- amorphous InGaZnO4 generated with a cooling rate of 270 K/ps, Ga atom (bonded to 5 O; 3.56 Å from the defect) at an O vacancy holding one H (charge +1; as H on metal; the missing O was bonded to 2 In and 2 Zn; nearest metals Zn at 1.7 Å, Zn at 2.0 Å, In at 2.1 Å, In at 3.0 Å and In at 3.5 Å): DFT-r2SCAN (remark: such values missed their lab check; a learned potential made the glass) ⁷¹Ga quadrupolar coupling constant C_Q 22.4 MHz, EFG tensor asymmetry 0.72
- amorphous indium gallium zinc oxide with an atomic ratio of In:Ga:Zn = 1:3:2, Ga atom (bonded to 5 O at 1.85 to 2.07 Å), non-defective cell, melt-quench realization 1: LAK on r2SCAN geometries (remark: such values missed their lab check; a learned potential made the glass) ⁷¹Ga quadrupolar coupling constant C_Q 12.0 MHz